{"compound": "MgO", "space_group": "Fm-3m", "system": "+4.5% biaxial strain in the (111) plane, other dimensions held", "method": "PBEsol", "energy relative to the unstrained cell [meV/atom]": 43.40, "mean in-plane stress, positive in tension [GPa]": 15.40}